Calculated properties

Within r²SCAN, Al3 Ca1 Pt2 [C2/m, no. 12] is found to have an unscreened free-carrier plasma energy ħω_p of 4.20 eV, a smallest principal Drude plasma energy ħω_p of 2.76 eV, a first (lowest) plasmon energy of 15.31 eV, a −ε_1/ε_2 at 633 nm of 1.2, an absorptance averaged over the solar spectrum in the opaque limit of 29 % and a visible light transmittance of a 10 nm film of 39 %. Within r²SCAN, Ca1 Pt2 Zn5 [Immm, no. 71] is found to have an unscreened free-carrier plasma energy ħω_p of 5.84 eV, a smallest principal Drude plasma energy ħω_p of 5.72 eV, a first (lowest) plasmon energy of 11.03 eV, a −ε_1/ε_2 at 633 nm of 0.77, an absorptance averaged over the solar spectrum in the opaque limit of 26 % and a visible light transmittance of a 10 nm film of 26 %.